Calculated properties

Crystal	Space group	Theory	Result	measured
SrBi2O6	P-31m	HSE06, corrected for spin-orbit coupling	calculated band gap 2.96 eV	optical gap = 1.93 eV (diffuse reflectance)
Li2MoO3(TeO3)	P21/c, no. 14	BLYP	lattice constant a 5.477 Å; lattice constant b 13.698 Å; lattice constant c 8.599 Å; cell angle β 124.22 degrees	-